Task: estimate the r2SCAN meta-GGA result for intermetallic BaPdPtSn [R3m, no. 160].
Answer: abs(C_Q) for Pd 149 MHz, highest Pd NQR frequency 44.7 MHz, V_zz at the Sn nucleus 16.1 ×10²¹ V/m² and Sn quadrupolar asymmetry parameter η_Q 0.00

Task: estimate the r2SCAN meta-GGA result for copper gold silicide (Cu2AuSi) [Pmmm, no. 47].
Answer: Fermi-level density of states 0.30 per eV per atom

Task: estimate the r2SCAN meta-GGA result for Ba2IrAgZn6 [Fm-3m].
Answer: highest Zn NQR frequency 11.5 MHz

Q: What does r2SCAN meta-GGA give for intermetallic Y12Co6Sn [Im-3, no. 204]?
A: The magnetic moment is 0.03 μB/atom.

Task: estimate the r2SCAN meta-GGA result for BiP5O14 [Pnma].
Answer: atomic volume 13.0 A^3/atom

Q: What does r2SCAN+U give for Tl3PuBr6 [P21/c]?
A: The magnetic moment on the plutonium atom is 4.81 μB.

Task: estimate the r2SCAN+U result for FeNi2GeO6 [P1, no. 1].
Answer: mean Fe spin magnetic moment including the spin polarization it induces 5 μB

Task: estimate the r2SCAN meta-GGA result for thulium cobalt boride (TmCo4B) [P6/mmm, no. 191].
Answer: heat of formation -0.26 eV/atom

Q: What does r2SCAN meta-GGA give for intermetallic MnPt5 [C2/m, no. 12]?
A: The atomic volume is 15.1 A^3/atom.

Q: What does r2SCAN meta-GGA give for thulium platinum silicide (TmPt2Si2) [I4/mmm, no. 139] (remark: elastically unstable)?
A: The crystal density is 12.2 g/cm3.

Task: estimate the r2SCAN meta-GGA result for InBa3Cl3F6 [P6_3/m, no. 176].
Answer: energy above the hull (EAH) 0.0 meV atom⁻¹, cohesive energy 4.77 eV/atom and crystal density 4.69 g/cm3

Q: What does r2SCAN meta-GGA give for intermetallic Rh2ZnGa2 [P4/mbm, no. 127]?
A: The minimum Rh–Ga interatomic distance is 2.49 Å and the minimum Rh–Zn interatomic distance is 2.65 Å.

Task: estimate the r2SCAN shifted to the HSE06 gap + SOC result for ordered Cd0.5Zn0.5Te [P-4m2, no. 115].
Answer: calculated absorption threshold measured from the band-gap energy 0.11 eV, absorption threshold for vertical transitions at α = 10 μm⁻¹ 2.92 eV, direct absorption coefficient at 589 nm 3.6 per μm and photovoltaic efficiency limit of a 0.5 μm film from direct optical transitions 27.1 %

Task: estimate the HSE06 hybrid DFT result for thallium manganese tin sulfide (Tl2Mn2SnS6) [C2/m, no. 12].
Answer: calculated energy gap 0.00 eV

Task: estimate the r2SCAN meta-GGA result for Zr4Co3Ni [Pmm2].
Answer: magnetic moment 0.04 μB/atom

Q: What does r2SCAN meta-GGA give for intermetallic Sc2Mn3Co [C2/m, no. 12]?
A: The Fermi-level density of states is 0.75 per eV per atom.